Calculated properties

r2SCAN meta-GGA predicts that ScCo2Sn (Fm-3m) (+3% biaxial strain in the (001) plane) (remark: doubtful) has an E(ε) − E(0) of 19.76 meV per atom.

DFT (PBEsol) gives ZnAl2O4 spinel (Fd-3m) (-1.5% uniaxial strain along [111]) an E(ε) − E(0) of 2.269 meV per atom and an axial stress under uniaxial loading (tensile positive) of -5.102 GPa.

SG4 predicts that tetragonal IrPtSn4 (P4/mmm) (under biaxial strain of +1.6% in the (001) plane, other dimensions fixed) has an E(ε) − E(0) of 9.267 meV per atom and a mean in-plane stress σ_∥ (positive = tensile) of 4.175 GPa.

r2SCAN meta-GGA gives monoclinic Ba2SrCu3O6 (C2/m) ((100) in-plane biaxial strain of +0.8%) an E(ε) − E(0) of 1.345 meV per atom and a mean in-plane stress σ_∥ (positive = tensile) of 1.848 GPa.

DFT-LDA predicts that tetragonal Al2CS (P-4m2) (strained +4.5% in shear between [001] and [110]) has an E(ε) − E(0) of 8.024 meV per atom and a shear stress of 3.816 GPa.

DFT-LDA predicts that trigonal MgCdSSe (P3m1) ((0001) in-plane biaxial strain of +2%) has an E(ε) − E(0) of 5.596 meV per atom and a mean in-plane stress σ_∥ (positive = tensile) of 1.693 GPa.

DFT (PBEsol) gives tetragonal Zn3S2Se (I-4m2) ((100) in-plane biaxial strain of -1%) an E(ε) − E(0) of 2.235 meV per atom and a mean in-plane stress σ_∥ (positive = tensile) of -1.396 GPa.

MACE-MPA-0 (machine-learned potential) predicts that Rb3RhH6 (Fm-3m) (-2.4% uniaxial strain along [110]) has an E(ε) − E(0) of 0.966 meV per atom and an axial stress under uniaxial loading (tensile positive) of -0.814 GPa.